Calculated properties

Within rVV10, Zn₃Sb₆SeS₂ (space group Cm) (remark: doubtful: it relaxed to a cell whose proportions differ from the given one's by over 8%) is found to have a G_Hill of 15.57 GPa, an E_Hill of 40.31 GPa, a maximum phonon frequency at Γ (simulation cell) of 295.6 cm-1, a mixing energy relative to ZnSb₂Se and ZnSb₂S in the R3m structure of -1.108 meV/atom and a Poisson's ratio (Hill) of 0.295.
NbScO₄ (space group C2/c) was studied in SevenNet-0 (machine-learned potential), where its G_Hill equals 51.68 GPa, its E_Hill equals 137.7 GPa, its Poisson's ratio (Hill) equals 0.332, its speed of sound (longitudinal, polycrystalline) equals 6.495 km/s, its transverse sound velocity vt of the polycrystalline aggregate equals 3.254 km/s and its Debye temperature from elastic constants equals 482.2 K.
Within DFT (LDA), SnZn₂Se₂S₂ (space group C2) is found to have a G_Hill of 25.66 GPa, an E_Hill of 64.42 GPa, a maximum phonon frequency at Γ (simulation cell) of 326.5 cm-1, a mixing energy relative to Zn₂SnSe₄ and Zn₂SnS₄ in the I-42m structure of 4.085 meV/atom, a Poisson's ratio (Hill) of 0.255 and a speed of sound (longitudinal, polycrystalline) of 3.966 km/s.
Within SevenNet-0 (machine-learned potential), W₂MoTa (space group P2/m) is found to have a G_Hill of 44.14 GPa, an E_Hill of 125.4 GPa, a Poisson's ratio (Hill) of 0.420, a speed of sound (longitudinal, polycrystalline) of 4.460 km/s, a transverse sound velocity vt of the polycrystalline aggregate of 1.655 km/s and a Debye temperature from elastic constants of 219.2 K.
Within MACE-MPA-0 (machine-learned potential), AlMg₂LiO₄ (space group I-42m) is found to have a G_Hill of 50.57 GPa, an E_Hill of 130.2 GPa, an elastic stiffness constant C11 of 138.1 GPa, an elastic stiffness constant C12 of 74.59 GPa, an elastic stiffness constant C13 of 89.35 GPa and an elastic stiffness constant C33 of 135.6 GPa.
Within DFT-PBEsol, BaSr2La4O9 (space group R3) is found to have a G_Hill of 29.29 GPa, an E_Hill of 79.79 GPa, an elastic stiffness constant C11 of 149.7 GPa, an elastic stiffness constant C12 of 83.80 GPa, an elastic stiffness constant C13 of 60.07 GPa and an elastic stiffness constant C33 of 160.2 GPa.
BGa₂As₂Sb (space group P3m1) was studied in PET-OMat-S (machine-learned potential), where its G_Hill equals 45.36 GPa, its E_Hill equals 111.3 GPa, its elastic stiffness constant C11 equals 134.1 GPa, its elastic stiffness constant C12 equals 36.34 GPa, its elastic stiffness constant C13 equals 30.06 GPa and its elastic stiffness constant C33 equals 150.7 GPa.
Within Stillinger-Weber (force field), Hg₃SSe₂ (space group Cmc2₁) is found to have a G_Hill of 20.47 GPa, an E_Hill of 54.82 GPa, a Poisson's ratio (Hill) of 0.339, a speed of sound (longitudinal, polycrystalline) of 3.222 km/s, a transverse sound velocity vt of the polycrystalline aggregate of 1.591 km/s and a Debye temperature from elastic constants of 177.1 K.